{"compound": "AgCu3O2", "space_group": "R-3m, rhombohedral", "system": "at 16 GPa", "method": "MACE-MPA-0+D3(BJ) (machine-learned potential)", "V/N [Å³ per atom]": 12}
{"compound": "Mg3ZnS3Se", "space_group": "Pmm2", "method": "GGA-PBEsol", "V/N [Å³ per atom]": 22}